Calculated properties

monoclinic Cu7Pt5 in No. 12, (010) facet, 12.1 Å film | DFT (PBEsol) | calculated band gap: 0.00 eV